DFT results

r2SCAN+rVV10 gives triclinic C10H6Se2 [P-1] (pressurized to 1.5 GPa) an effective mass of electrons of 1.14 mₑ.
r²SCAN predicts that tetragonal V2ZrCo3 [P4/mmm] (remark: doubtful) has a lowest optical phonon frequency at Γ (imaginary shown as negative) of 110.6 cm-1.
r²SCAN gives monoclinic AgCu2In5 [Cm] (under biaxial strain of -2.4% in the (001) plane, other dimensions fixed) (remark: doubtful: the k-mesh, or the interpolation on it, may be too coarse) a N(E) within ~0.2 eV of E_F of 0.301 states/eV per atom.
LAK predicts that tetragonal Ru2Ir9Co [P4/mmm] has a total magnetic moment per atom of 0.2 μB per atom.